Simulation summary

Formula & System & Method & Energy of mixing from InSbSe3 and InSbTe3 as such sheets [meV/atom] \\
\hline
InSbTe2Se & 2D sheet & PET-OMat-S (machine-learned potential) & 2.954 \\